Computed values

| compound | system | theory | remark | result |
|---|---|---|---|---|
| wurtzite GaN (0001) film sandwiched between short-circuited RuO$_2$-terminated SrRuO$_3$(001) electrodes | 8 cation planes thick, cubic perovskite SrRuO3 strained to fit the film, single domain, at the interface that the polarization points away from | r2SCAN+rVV10 | not checked against measurements; an electrode reconstructed; an interface reacted | areal density of N-N bonds 1.3 per nm²; shortest length of N-N bonds 1.29 Å; mean length of N-N bonds 1.29 Å |
| Ru(0001), with a quarter layer of O in hcp hollows (2×2) | band of the scissor of CH2 bonded to C and Ru (one mode per cell) at the reacting site after the step Pt(MeCp)Me3 → C9H15Pt* + H* (Pt(MeCp)Me3 dissociates at a C-H bond of the ring's methyl), 1.0 nm² cell | DFT-PBEsol | such values missed their lab check in r2SCAN+rVV10; the product may have lower forms | harmonic wavenumber 1306 cm-1 |